ZrNb3Ir6 [P21/m]
functional: r2SCAN
mean Bader charge (Zr): 1.76 e
mean Bader charge (Nb): 1.33 e
mean Bader charge (Ir): -0.96 e

Rh2SbTe2 [P63/mmc, no. 194], 121Sb Mössbauer spectrum
functional: r2SCAN+rVV10
isomer shift against InSb (Sb): 0.80 mm/s
quadrupole coupling (Sb): -7.27 mm/s
field gradient Vzz (Sb): 16.6 ×10²¹ V/m²
field gradient's asymmetry (Sb): 0.00

Sr2Ag3In4Sn [P-4m2, no. 115]
functional: r2SCAN
absorption of a small sphere in water (400 to 700 nm): 18 μm²/μm³
absorption of a small sphere in water (700 to 1350 nm): 6.9 μm²/μm³

C8H14K2O12 [P21/c]
functional: r2SCAN+rVV10
mean Bader basin volume (K): 20.0 Å³
mean Bader basin volume (H): 3.0 Å³
mean Bader basin volume (C): 6.1 Å³
mean Bader basin volume (O): 17.5 Å³